Formula & Symmetry & Method & Result \\
\hline
SrRh2B2 & Fddd & OFR2 & average DOS within approximately ±0.2 eV of the Fermi level 0.208 states/eV per atom \\
NiAlP & F-43m, No. 216 & DFT-HSE06 & average DOS within approximately ±0.2 eV of the Fermi level 0.110 states/eV per atom; G_H 51.51 GPa; VRH Young's modulus 139.0 GPa; C11 186.1 GPa; C12 137.8 GPa; C44 85.06 GPa \\
TiTaIn2 & P4/mmm, No. 123 & HISS & average DOS within approximately ±0.2 eV of the Fermi level 0.378 states/eV per atom \\
W5TaAl2 & P-4m2, No. 115 & mBEEF & average DOS within approximately ±0.2 eV of the Fermi level 0.282 states/eV per atom \\